Simulation summary

Within DFT-PBEsol, intermetallic PtPdNi$_3$ (space group No. 44) is found to have a magnetization M of 0.55 μB per atom. Within DFT-PBEsol, intermetallic Fe$_5$CoNi (space group No. 160) (remark: doubtful) is found to have a magnetization M of 0.33 μB per atom.